DFT results

Calculations on a gallium–nitrogen divacancy in wurtzite GaN (space group P6₃mc) (charge 0, atom: Ga with 3 N at 1.86 to 1.88 Å, 2.3 Å from the defect) with DFT-r2SCAN yield a Bader charge of Ga (ground state) of 1.49 e and a change in the Bader charge of Ga (from the perfect crystal) of -0.12 e.